GaCuBe2S4 (space group I-42m, #121), Sn replacing Ga, 1 of 4 replaced by GAM => substitution energy 2.25 eV
Sn2Ti (space group Fddd, #70), neutral Sn monovacancy (4-fold site), titanium-rich, 36 atoms/cell by LDA (remark: doubtful: it includes the strain energy of another functional's geometry) => E_f 2.07 eV
Cs2H2SSe (space group P-1, #2) by r2SCAN (remark: doubtful) => harmonic mean of the directional hole effective masses 1.194 m₀
NbTiZr2N4 (space group P-6m2, #187), (11-20) face, d_slab = 6.1 Å by r2SCAN => surface formation energy 2.45 J m⁻²
ZnNiIrNb (space group I-4m2, #119), Pt replacing Ni, 1 of 8 replaced by MACE-MPA-0 (machine-learned potential) => substitution energy -0.56 eV
YHfCu10 (space group Pmmm) by PBEsol => DOS near EF (about ±0.4 eV) 0.602 states/eV per atom
B2 GaCo, Hf replacing Co, 1 of 16 replaced by r2SCAN (remark: doubtful) => DOS near EF (about ±0.4 eV) 0.357 states/eV per atom, spin polarization P close to the Fermi level 24.67 %, net μ_spin per cell 6.132 μB, largest atomic spin magnetic moment 1.130 μB
Pt3VS2Se6, Rh replacing Pt (site 3 of 3) in a sheet, 11.1% Rh-doped by HISS => net μ_spin per cell 4 μB, largest atomic spin magnetic moment 1.306 μB
Al4Cu3Ir4Mo (space group C2, #5), (1 0 0) face, d_slab = 4.1 Å by r²SCAN+SOC => vacuum work function 4.74 eV
MoZr2N3 (space group C2/m, #12) by MACE-MPA-0 (machine-learned potential) => formation energy from the elements -1.19 eV atom⁻¹
Sc4RuRh2Sn (space group R-3m), neutral Sc vacancy (11-fold site), 32-atom cell, from the pure elements by PBEsol => E_f 2.28 eV
Ge2As2Te5 (space group P-3m1, #164), Re replacing Ge, 25% Re-doped by LDA (remark: doubtful: the moment doesn't fit the electron count, so bands are partly filled on this k-mesh) => net μ_spin per cell 1.11 μB, largest atomic spin magnetic moment 0.774 μB
Cs5Nb2S4Cl9 (space group Immm), Ti substituting for Nb, 1 in 4 by MACE-MPA-0 (machine-learned potential) => substitution energy -0.31 eV
HgBeS2 (space group R3m, #160) by LDA => electron effective mass 0.12 m₀
CoAg (space group P-3m1), Ni substituting for Co (3-fold site), 6.25% Ni by PBEsol => unit cell dimension a 2.673 Å, lattice parameter c 17.72 Å, average nearest-neighbor distance at the 3-coordinate dopant site 2.403 Å, relative variation of the volume per atom -0.268 %
IrThSi3 (space group I4mm, #107), (1 0 0) face, d_slab = 8.5 Å by r²SCAN+D3(BJ)-ATM+SOC => DOS near EF (about ±0.2 eV) 0.308 states/eV per atom